Calculated properties

A surface Co atom (bonded to 9 Co, and to N of the adsorbate; 0.3 Å above the adsorbate-free surface's top heavy atom) beside intact adsorbed NMe3 on adsorbate-free Co(0001) (θ = 1.19 nm⁻²) was studied in RPBE ΔSCF on r2SCAN+rVV10 geometries (remark: its lab check passed, but had no case like this; its calibration, in a metal, may not carry over; about the mean of a spin-split line), where its E$_{B}$(Co 2p3/2) (E$_{F}$ = 0, calibrated to one experimental line) equals 778.14 eV.